Calculated properties

| Crystal | Symmetry | Case | Functional | Remark | Defect formation energy [eV] |
|---|---|---|---|---|---|
| Cr4AlTe8 | F-43m | neutral Te vacancy (3-fold site), 26-atom cell, from the pure elements | HSE06 | doubtful: it includes the strain energy of another functional's geometry | 1.17 |
| BiSb2GaTe6 | P1 | neutral Te-on-Sb antisite (site 2 of 2), 30-atom cell, from the pure elements | LDA | doubtful: it includes the strain energy of another functional's geometry | 0.62 |
| AsP₃ | R3m, no. 160 | neutral vacancy on the phosphorus sublattice (site 3 of 3), arsenic-rich, 64 atoms/cell | optB88-vdW | doubtful: it includes the strain energy of another functional's geometry | 1.18 |
| CNTi₃Zn | P3̄m1, no. 164 | neutral vacancy on the nitrogen sublattice, 48-site supercell, all Δμ = 0 relative to the elemental phases | HSE06 | doubtful: it includes the strain energy of another functional's geometry | 3.96 |
| C₇Hf₅Ta₂ | P1̄, no. 2 | neutral vacancy on the carbon sublattice (next to 3 Hf and 3 Ta), 28-site supercell, all Δμ = 0 relative to the elemental phases | HSE06 | doubtful: it includes the strain energy of another functional's geometry | 1.29 |
| Ge5Si3 | Pm | neutral Si-on-Ge antisite (site 5 of 5), 32-atom cell, Ge-rich | WC | doubtful: it includes the strain energy of another functional's geometry | -0.13 |
| Ag₂Cu₃NiSn₂ | Pm, no. 6 | neutral silver on the copper site (site 3 of 3), 32-site supercell, all Δμ = 0 relative to the elemental phases | HSE06 | doubtful: it includes the strain energy of another functional's geometry | 0.18 |
| BaCu₂Pt₃ | P6/mmm, no. 191 | neutral copper on the platinum site, 36-site supercell, all Δμ = 0 relative to the elemental phases | HSE06 | doubtful: it includes the strain energy of another functional's geometry | 0.68 |
| Sn2Ge3 | I41 | neutral Ge vacancy (next to 2 Ge and 2 Sn), 30-atom cell, Sn-rich | PET-MAD-S 1.6 (machine-learned potential) | - | 1.63 |
| As₂Si₂TaV | P4mm, no. 99 | neutral vacancy on the silicon sublattice, 24-site supercell, all Δμ = 0 relative to the elemental phases | HSE06 | doubtful: it includes the strain energy of another functional's geometry | 2.24 |
| Mg₄S₇SeZn₄ | Pm, no. 6 | neutral vacancy on the zinc sublattice (site 4 of 4), 32-site supercell, all Δμ = 0 relative to the elemental phases | r²SCAN | - | 4.43 |
| InIr₄Ti₃ | P4/mmm, no. 123 | neutral vacancy on the titanium sublattice (site 2 of 3), 32-site supercell, all Δμ = 0 relative to the elemental phases | r2SCAN+SOC | doubtful: it includes the strain energy of another functional's geometry | 2.07 |
| AlGa₅Sb₆ | Pm, no. 6 | neutral aluminum on the gallium site (site 4 of 5), 24-site supercell, all Δμ = 0 relative to the elemental phases | HSE06 | doubtful: it includes the strain energy of another functional's geometry | -0.06 |
| AlCdCuS₃ | Cm, no. 8 | neutral vacancy on the sulfur sublattice (next to 1 Al, 2 Cd and 1 Cu), 36-site supercell, all Δμ = 0 relative to the elemental phases | PBEsol | - | 2.61 |
| ordered In₀.₈₇₅Ga₀.₁₂₅P | Fmm2, no. 42 | neutral phosphorus on the indium site (site 1 of 3), 32-site supercell, all Δμ = 0 relative to the elemental phases | AM05 | doubtful: it includes the strain energy of another functional's geometry | 2.23 |
| N₆Sr | Fddd, no. 70 | neutral vacancy on the nitrogen sublattice (3-fold site), nitrogen-rich, 56 atoms/cell | SevenNet-0+D3(BJ) (machine-learned potential) | doubtful | -0.47 |
| B₂Bi₂Rh₆Sn₃ | P6̄2m, no. 189 | neutral vacancy on the boron sublattice (site 2 of 2), 26-site supercell, all Δμ = 0 relative to the elemental phases | PBEsol | - | 1.74 |
| Mg₂SeTe₅Zn₄ | P3m1, no. 156 | neutral zinc on the magnesium site (site 1 of 2), 36-site supercell, all Δμ = 0 relative to the elemental phases | MACE-MPA-0 (machine-learned potential) | - | 0.77 |
| CdCs₂F₆Ni | Fm3̄m, no. 225 | neutral vacancy on the fluorine sublattice, 30-site supercell, all Δμ = 0 relative to the elemental phases | PBEsol | not the ground state | 4.34 |
| MnO₄Ti | P2₁/c, no. 14 | neutral vacancy on the oxygen sublattice (next to 2 Mn and 1 Ti), 36-site supercell, all Δμ = 0 relative to the elemental phases | vdW-DF-C09 | doubtful: it includes the strain energy of another functional's geometry | 3.48 |
| Ba₂LaO₆Zr | C2/m, no. 12 | neutral zirconium on the barium site, 30-site supercell, all Δμ = 0 relative to the elemental phases | WC | doubtful: it includes the strain energy of another functional's geometry | -4.40 |
| CdSn₂Te₃ | I4/mmm, no. 139 | neutral vacancy on the cadmium sublattice, 30-site supercell, all Δμ = 0 relative to the elemental phases | HSE06 | doubtful: it includes the strain energy of another functional's geometry | 0.73 |
| xieite (Cr₂FeO₄) | - | neutral chromium on the iron site, 42-site supercell, all Δμ = 0 relative to the elemental phases | OFR2 | doubtful: it includes the strain energy of another functional's geometry | -0.79 |
| RhSi2 | Cmce | neutral Si vacancy (4-fold site), 48-atom cell, Si-rich | r2SCAN+D3(BJ) | doubtful | 1.92 |